At the PBEsol level, Ti2TaMo3 in P3m1 shows a DOS within ~0.4 eV of E_F of 1.029 states/eV per atom. According to HSE06, a cobalt atom occupying an iridium lattice site (Co_{Ir}) in orthorhombic iridium boride (IrB) in Cmcm (1 of 16 replaced) has a DOS within ~0.4 eV of E_F of 0.085 states/eV per atom. According to r2SCAN+SOC, a neutral gallium monovacancy (V_{Ga}) (site 1 of 3) in tetragonal intermetallic Ba2Zn3Ga4Sn in P-4m2 (30-atom simulation cell) has a DOS within ~0.4 eV of E_F of 0.342 states/eV per atom. At the r2SCAN level, a platinum atom occupying a palladium lattice site (Pt_{Pd}) (site 2 of 4) in tetragonal yttrium palladium telluride (Y2Pd9Te) in P4/mmm (1 of 36 replaced) shows a DOS within ~0.4 eV of E_F of 0.502 states/eV per atom.